[DFT (r2SCAN)] cubic Ba3Mg4Au4 (space group I-43m): interband ε2 at 0.5 eV = 73, interband ε2 at 0.75 eV = 40, interband ε2 at 1 eV = 32, interband ε2 at 1.25 eV = 25, interband ε2 at 1.5 eV = 19, interband ε2 at 2 eV = 10